DFT-r2SCAN run on Ag2 Mg2 P4 Sr3 [P-3m1], +2% biaxial strain in the (10-10) plane, other dimensions held finished: lowest optical phonon frequency at Γ (imaginary shown as negative) = 51.67 1/cm
DFT-r2SCAN run on Hf2In2N [R-3m] finished: lowest optical phonon frequency at Γ (imaginary shown as negative) = 57.60 1/cm